Simulation summary

clean C54-TiSi$_2$(001), MoCl5 adsorbed on a full inhibitor layer of acetic acid (bound by AcOH → C2H3O2* + H*; 3.2 per nm²), surface cell area 1.57 nm² by optB88-vdW//r2SCAN+rVV10 (remark: not checked against measurements; includes a rearrangement of the surface; the slab has a lower form) → molecular adsorption energy (negative if bound) -1.67 eV
gaseous SnCl2(OiPr), name: dichloro(isopropoxo)tin by ωB97M-V//ωB97X-D3(BJ) → Sn 5s share of the orbital emptied by vertical ionization 27 %, Cl 3p share of the orbital emptied by vertical ionization 27 %, Sn 5p share of the orbital emptied by vertical ionization 23 %, O 2p share of the orbital emptied by vertical ionization 15 %, share of the orbital emptied by vertical ionization that lies outside the free atoms' occupied shells 4 %, root-mean-square radius of the orbital emptied by vertical ionization 2.1 Å
amorphous ternary oxide containing gallium and zinc in a mole ratio of 1 to 5, Zn atom (bonded to 4 O; 3.56 Å from the defect) at an O vacancy holding one H (charge -1; as H on metal; the missing O was bonded to 4 Zn; nearest metals Zn at 1.8 Å, Zn at 1.8 Å, Zn at 2.2 Å, Zn at 2.7 Å and Zn at 3.3 Å) by LAK on r2SCAN geometries (remark: such values missed their lab check; a learned potential made the glass; metals trap two of the electrons, and in HSE06 such forms are almost never as stable as charge +1) → quadrupole coupling C_Q of ⁶⁷Zn 36.0 MHz
amorphous ternary oxide containing indium and zinc in a mole ratio of 1 to 1, In atom (bonded to 5 O; 2.60 Å from the defect) at interstitial H (charge +1; as a hydroxyl; nearest metals Zn at 2.3 Å, Zn at 2.5 Å, In at 2.6 Å, Zn at 2.9 Å and In at 2.9 Å) by DFT-r2SCAN (remark: such values missed their lab check, which had only other elements; a learned potential made the glass) → quadrupole coupling C_Q of ¹¹⁵In -262 MHz, field-gradient asymmetry η 0.69
unsupported monoclinic θ-Al$_2$O$_3$($\bar{2}$01) film (C2/m, 6 cation layers), bare slab, Miller indices for a 11.8 × 2.9 × 5.6 Å cell by HSE06 on r2SCAN+rVV10 geometries (remark: this method missed its lab check; the k-mesh can miss a band edge) → ionisation energy (from the bulk band edge, mean of both faces) 9.05 eV
gas-phase dissociative ionization e⁻ + Sb(NMe2)2 → Sb(NMe2) + NMe2⁺ + 2 e⁻ by PBE0-D3(BJ)//ωB97X-D3(BJ) (remark: not checked against measurements; a ground state's spin is unsure; the ion is taken intact, though it has a lower isomer) → thermochemical threshold energy at 0 K 10.68 eV
Ti5Si3 (P63/mcm), stoichiometric crystal by RPBE + transition-state theory with r2SCAN vibrations (remark: the same calculation in r2SCAN missed its lab check on diffusion in compounds; a lower path may exist) → Arrhenius activation energy at 300 °C of the net-transport (not tracer) diffusivity of Si (in the basal plane) 5.80 eV, log10 of the net-transport (not tracer) diffusivity of Si in cm²/s at 100 °C (in the basal plane) -76.1, log10 of the net-transport (not tracer) diffusivity of Si in cm²/s at 300 °C (in the basal plane) -48.8, log10 of the net-transport (not tracer) diffusivity of Si in cm²/s at 400 °C (in the basal plane) -41.2
interstitial F in a-InGaZnO$_4$ at a reduced density of 5.53 g/cm³, mean over sites, Fermi level at the conduction band minimum, against ½F$_2$ by DFT-HSE06 (remark: a learned potential made the glass; not checked against measurements) → formation energy (charge -1) -3.38 eV
beta-silicon nitride, Ca replacing Si (CaSi), charge state -2, free-carrier scattering neglected, directionally averaged by r2SCAN + T-matrix and Boltzmann transport (remark: this method missed its lab check on dopants that give free carriers; the defect's scattering is probably a little low; this method makes the pure crystal's conductivity far too high) → lattice thermal conductivity at 300 K (1e17 defects/cm³) 204 W/(m K), lattice thermal conductivity at 300 K (1e18 defects/cm³) 193 W/(m K), lattice thermal conductivity at 300 K (1e19 defects/cm³) 137 W/(m K), lattice thermal conductivity at 300 K (1e20 defects/cm³) 55.1 W/(m K)
LaOs$_4$B$_4$ (P4$_2$/n), geometry optimized at the r²SCAN level by r2SCAN with spin–orbit coupling + Boltzmann transport with a constant mean free path (remark: the same calculation in r2SCAN missed its lab check) → ordinary weak-field Hall coefficient at 295 K (negative if electron-like) (field along a) 3.74 ×10⁻¹⁰ m³/C, ordinary weak-field Hall coefficient at 295 K (negative if electron-like) (field along c) -0.635 ×10⁻¹⁰ m³/C, ordinary weak-field Hall coefficient at 295 K (negative if electron-like) (averaged over directions) 2.29 ×10⁻¹⁰ m³/C
gas-phase dissociation ZnCpEt⁻ (rearranged) → ZnCp + C2H5⁻ by ωB97M-V//ωB97X-D3(BJ) (remark: not checked against measurements; the ion is at best metastable) → dissociation energy at 0 K 2.86 eV
gas-phase dissociative electron attachment e⁻ + SiMe(NC4H8) → SiMe + NC4H8⁻, ligand: pyrrolidino by PBE0-D3(BJ)//ωB97X-D3(BJ) (remark: not checked against measurements) → thermochemical threshold energy at 0 K 3.41 eV
MgO in the rock-salt structure with Be occupying 5 of the 16 Mg sites in the cell, most favorable arrangement found, cell and ions relaxed, space group P1, pseudo-cubic axes with a ≤ b ≤ c, monodomain fixed-strain response at 0 K by DFT-PBEsol (remark: not checked against measurements; the rock-salt cell is probably only metastable; r2SCAN+rVV10 misses the rise in permittivity seen in real (Be,Mg)O films) → permittivity between fields of ±1 MV/cm (along c) 10.5, polarization induced by 1 MV/cm (along c) 0.84 μC/cm², energy density stored at 1 MV/cm (along c) 0.42 J/cm³
TiN(001)/a-SiO$_2$/TiN(001) stack with 1.7 extra O atoms per nm², O atom (bonded to 1 Si at 1.60 Å and 1 Ti at 1.88 Å with an angle of 142°; 1.9 Å into the amorphous SiO2 from the electrode's outer plane) in a stack by r2SCAN ΔSCF (remark: atoms' shifts narrowly missed their lab check; one small model of the interface; the oxide's binding energies are probably too high) → core-level O 1s binding energy (from the Fermi level, calibrated to one measured line) 530.52 eV
the gas-phase dissociative ionization e⁻ + ZnH(OSiMe3) → ZnH + OSiMe3⁺ (rearranged) + 2 e⁻ by r2SCAN-D4//ωB97X-D3(BJ) (remark: not checked against measurements) → thermochemical threshold energy at 0 K 10.54 eV
amorphous HfO$_2$ bearing 6.7 OH groups per square nanometer, Cl atom (bonded to B; accepting an H bond from O; one of 2 alike) of intact adsorbed BCl3, coverage 0.84 × 10¹⁴ cm⁻² by r2SCAN ΔSCF on r2SCAN+rVV10 geometries (remark: its lab check passed, but had no case like this; one small patch, and a learned potential made the glass; a bond of the surface opens) → core-level Cl 2p3/2 binding energy (from the vacuum level of the adsorbate-free surface, calibrated to one measured line) 203.96 eV